amorphous In-Ga-Zn oxide (In:Ga:Zn = 3:2:1), O atom (neighbours Ga at 1.94 Å (which has 4 O), In at 2.13 Å (5 O), In at 2.17 Å (4 O), In at 2.24 Å (6 O)), defect-free, quenched sample 2, 1 eV broadening, energy scale calibrated to ZnO's measured peak
functional: r2SCAN with a full core hole
remark: such values missed their lab check; a learned potential made the glass
photon energy at which the O K-edge absorption cross section first reaches 0.25 Mb: 532.31 eV
spectral centroid Ec of the oxygen K-edge absorption in the range 528 to 548 eV: 538.34 eV
E_peak (O K-edge XAS, peak 1 of 3): 533.7 eV
energy position of oxygen K-edge XANES peak 2 of 3: 537.5 eV
O K-edge absorption peak energy (3rd of 3 peaks): 544.8 eV